Simulation summary

When the reaction O-H* + TiCl4 → O-TiCl3* + HCl (first ligand exchange) on 4H-SiC(0001) fully terminated by OH on the top-layer Si atoms, one per atom (periodic cell with a 0.98 nm² cross section) is calculated with r2SCAN+rVV10 (remark: on the hexagonally stacked one of this polytype's two terraces), the saddle-point distance R(H···Cl) of the bond formed in the reaction is 1.67 angstrom, the saddle-point distance R(Ti···O) of the bond formed in the reaction is 2.08 angstrom, the saddle-point distance R(O···H) of the bond broken in the reaction is 1.11 angstrom and the saddle-point distance R(Ti···Cl) of the bond broken in the reaction is 2.91 angstrom.